Q: What does DFT-r2SCAN give for trigonal ZnY6Si2S14 (space group P3, trigonal)?
A: The VB1–VB2 splitting is 0.00 eV.

Task: estimate the r2SCAN+rVV10 result for Cs2ReO3Cl3 (space group Pnma).
Answer: VB1–VB2 splitting 0.00 eV

Q: What does DFT-r2SCAN give for monoclinic AgP3O8 (space group C2/m, monoclinic)?
A: The VB1–VB2 splitting is 0.42 eV.

Q: What does DFT-r2SCAN give for orthorhombic Nb3O7F (space group Cmmm, orthorhombic)?
A: The VB1–VB2 splitting is 0.00 eV.

Q: What does r2SCAN+rVV10 give for monoclinic TaTlSBr4 (space group C2, monoclinic)?
A: The VB1–VB2 splitting is 0.02 eV.

Q: What does r2SCAN+rVV10 give for orthorhombic CaAgK2Cl5 (space group Cmc21, orthorhombic)?
A: The VB1–VB2 splitting is 0.01 eV.

Q: What does r2SCAN+rVV10 give for triclinic CHO (space group P-1, triclinic)?
A: The VB1–VB2 splitting is 0.15 eV.

Q: What does DFT-r2SCAN give for orthorhombic Sr4CN4 (space group Pnma, orthorhombic)?
A: The VB1–VB2 splitting is 0.00 eV.

Q: What does DFT-r2SCAN give for orthorhombic SnCa7N6 (space group Ibam, orthorhombic)?
A: The VB1–VB2 splitting is 0.00 eV.

Task: estimate the DFT-r2SCAN result for BaYF5 (space group P4/mmm).
Answer: VB1–VB2 splitting 0.00 eV

Task: estimate the r2SCAN+rVV10 result for triclinic C26H20O4 (space group P-1, triclinic).
Answer: VB1–VB2 splitting 0.00 eV

Task: estimate the DFT-r2SCAN result for ZnAl2Se4 (space group I-42m).
Answer: VB1–VB2 splitting 0.00 eV

Q: What does r2SCAN+rVV10 give for orthorhombic GaPSe4 (space group P222, orthorhombic)?
A: The VB1–VB2 splitting is 0.29 eV.

Q: What does DFT-r2SCAN give for rhombohedral LuScB2O6 (space group R-3, rhombohedral)?
A: The VB1–VB2 splitting is 0.28 eV.

Task: estimate the r2SCAN+rVV10 result for DyErO2Br2 (space group P4mm).
Answer: VB1–VB2 splitting 0.04 eV

Task: estimate the r2SCAN+rVV10 result for rhombohedral Tl2Cs3Cl9 (space group R-3c, rhombohedral).
Answer: VB1–VB2 splitting 0.00 eV

Task: estimate the r2SCAN+rVV10 result for KNa3Au2Sb2 (space group Pm).
Answer: VB1–VB2 splitting 0.15 eV

Task: estimate the DFT-r2SCAN result for NaBaTbWO6 (space group F-43m).
Answer: VB1–VB2 splitting 0.00 eV

Task: estimate the DFT-r2SCAN result for cubic Ho2O3 (space group Ia-3, cubic).
Answer: VB1–VB2 splitting 0.00 eV

Task: estimate the DFT-r2SCAN result for cubic Cu6GeMoS8 (space group F-43m, cubic).
Answer: VB1–VB2 splitting 0.00 eV

Q: What does DFT-r2SCAN give for triclinic Li2Cs2SiO4 (space group P-1, triclinic)?
A: The VB1–VB2 splitting is 0.02 eV.

Task: estimate the r2SCAN+rVV10 result for monoclinic C8H10N4Se2 (space group C2/c, monoclinic).
Answer: VB1–VB2 splitting 0.22 eV

Task: estimate the r2SCAN+rVV10 result for triclinic C11H10BrN3O (space group P-1, triclinic).
Answer: VB1–VB2 splitting 0.02 eV

Task: estimate the r2SCAN+rVV10 result for triclinic C8H18N10S2 (space group P-1, triclinic).
Answer: VB1–VB2 splitting 0.22 eV